Simulation summary

Crystal & Symmetry & Case & Method & Remark & Result \\
\hline
Ca$_{2}$InLaS$_{4}$ & #74 & ordered Imma structure with 62% unlike-atom pairs & r2SCAN+rVV10 & doubtful: it includes the strain energy of another functional's geometry & energy relative to the P2/m order 7.825 meV/atom \\
Sn2SiGe5C2 & Cm & +2% biaxial strain in the (001) plane, other dimensions held & LDA & - & density of states within about 0.2 eV of the Fermi level 0.075 states/eV per atom \\